HSE06 gives interstitial oxygen in monoclinic HfO2 [P2_1/c] (spin-polarized, total moment 1 μB at charge state -1 and 0 μB at charge state -2) (remark: one charge is never the lowest (negative U); such values missed their lab check) an emission width at 0 K (electron capture at charge -1) of 0.63 eV.